1. Bi_Nb in a-NbN, averaged over sites: r2SCAN (remark: not checked against measurements; a learned potential made the glass; sites were chosen for an easy hop of the host's atom) hopping barrier to a neighbouring vacant Nb site 0.72 eV